Simulation summary

Q: What does PET-OMat-S (machine-learned potential) give for Rb_Sr in strontium dialuminate (space group C2/c) (substitution level 1/4)?
A: The energy of substitution is 4.10 eV.

Task: estimate the DFT-HSE06 result for Ba2ZnNAs (space group P2_1/m).
Answer: calculated maximum bandgap in the neighbourhood of the Fermi energy 1.322 eV and calculated electronic gap between occupied and empty levels 1.322 eV

Task: estimate the DFT-HSE06 result for Mn_Ti (6-fold site) in Ti3Ni4Si4 (titanium nickel silicide) (space group C2/m) (substitution level 1/9) (remark: doubtful: it includes the strain energy of another functional's geometry).
Answer: energy of substitution 1.62 eV

Task: estimate the DFT (LDA) result for Co_Ge⁰ (next to 3 Co, 2 Ge and 6 Pd) in PdCoGe (palladium cobalt germanide) (space group P-62m) (cell size N_atoms = 27) (remark: not the ground state).
Answer: density of states within about 0.4 eV of the Fermi energy 1.148 states/eV per atom, spin polarisation near the Fermi level -58.51 %, total spin moment per cell 12.4 μ_B and maximum spin magnetic moment on a single atom 1.874 μ_B

Q: What does DFT-HSE06 give for Ag_Pd in Cs2PdSb2 (cesium palladium antimonide) (space group C2/c) (substitution level 1/6) (remark: doubtful: it includes the strain energy of another functional's geometry)?
A: The energy of substitution is 1.45 eV.

Task: estimate the DFT-r2SCAN result for InGa5P3Sb3 (space group P1).
Answer: a 4.151 Å, unit-cell edge length b 7.188 Å and lattice parameter c 10.97 Å

Task: estimate the DFT-r2SCAN result for the (10-11) surface of hcp silver (space group P6_3/mmc) (4.4 Å thick film).
Answer: mean nearest-neighbor separation 2.867 Å, distance between the top and bottom atomic planes of the slab 2.541 Å and minimum nearest-neighbour distance 2.852 Å

Q: What does DFT-PBEsol give for Ge_As (site 1 of 2) in Ba8AgAs5 (barium silver arsenide) (space group I-4) (20% Ge substitution)?
A: The total spin moment per cell is 1 μ_B.

Task: estimate the DFT-PBEsol result for N substituting for C (next to 4 Sn) in SnSi3C (space group Imm2) (1 in 10).
Answer: density of states within about 0.4 eV of the Fermi energy 0.177 states/eV per atom

Q: What does DFT-r2SCAN give for Ti8CN4 (space group P-4m2)?
A: The a is 4.199 Å and the lattice parameter c is 8.617 Å.

Task: estimate the DFT-PBEsol result for Os_Fe in intermetallic FeRh6Pt (space group P4/mmm) (substitution level 1/4).
Answer: a 5.356 Å, lattice parameter c 3.776 Å, average distance from the dopant site to its 12 nearest neighbors 2.657 Å and volume change per atom 0.498 %

Task: estimate the DFT-HSE06 result for the (11-20) surface of BaAgSi (barium silver silicide) (space group P6_3/mmc) (8.7 Å thick film).
Answer: calculated band gap E_g 0.00 eV

Task: estimate the N12 result for the (100) surface of Y2RhAl4Ge2 (space group I4/mmm) (4.2 Å film) (remark: doubtful: it includes the strain energy of another functional's geometry).
Answer: γ_surf 1.55 J m⁻²

Q: What does WC give for the (100) surface of intermetallic SrRhGa3 (space group I4mm) (13.0 Å thick film) (remark: doubtful: it includes the strain energy of another functional's geometry)?
A: The γ_surf is 1.03 J m⁻².

Task: estimate the r2SCAN+D3(BJ)-ATM result for Ge_Bi (site 2 of 2) in SrBi2ZrO6 (strontium bismuth zirconium oxide) (space group R3) (substitution level 1/8).
Answer: energy of substitution 0.63 eV

Task: estimate the PBEsol+DMFT result for a neutral Mn vacancy in HMnNiO3 (space group Cmc21) (24-atom cell).
Answer: largest lasting magnetic moment of any d shell in the paramagnetic regime 2.922 μ_B and largest instantaneous d-shell magnetic moment 3.119 μ_B

Q: What does MACE-MPA-0+D3(BJ) (machine-learned potential) give for Mo3S5Te (space group Cm)?
A: The heat of formation is -0.84 eV atom⁻¹.

Task: estimate the DFT-HSE06 result for Nb_In (site 2 of 2) in intermetallic Ti2In5 (space group P4/mbm) (5% Nb substitution).
Answer: density of states within about 0.4 eV of the Fermi energy 0.518 states/eV per atom

Task: estimate the SevenNet-l3i5 (machine-learned potential) result for V_N⁰ (next to 1 Ge and 3 Zr) in Zr3Ge2SiN8 (space group Imm2) (28-atom supercell, elemental reference states).
Answer: formation energy E_f 2.16 eV

Q: What does DFT-r2SCAN give for a neutral Cu-on-Pt antisite (next to 4 Hf and 8 Pt) in HfPt6Cu (space group P4/mmm) (32-atom cell, from the pure elements)?
A: The formation energy E_f is 0.54 eV.

Q: What does DFT-r2SCAN give for Se_Br (site 2 of 2) in RbK2SbBr6 (space group R3) (substitution level 1/18)?
A: The energy of substitution is 2.36 eV.

Q: What does DFT-r2SCAN give for Sn_P (site 4 of 5) in In4Al2P5Sb (space group P1) (substitution level 1/10) (remark: doubtful: the moment doesn't fit the electron count, so bands are partly filled on this k-mesh)?
A: The total spin moment per cell is 0.556 μ_B and the maximum spin magnetic moment on a single atom is 0.104 μ_B.

Task: estimate the MVS result for V_Y⁰ in intermetallic Y2Pt2In3 (space group C2/m) (cell size N_atoms = 28).
Answer: density of states within about 0.4 eV of the Fermi energy 0.556 states/eV per atom

Task: estimate the DFT-r2SCAN result for As_Si in CaZn2Si2 (calcium zinc silicide) (space group I4/mmm) (substitution level 1/10).
Answer: density of states within about 0.4 eV of the Fermi energy 0.251 states/eV per atom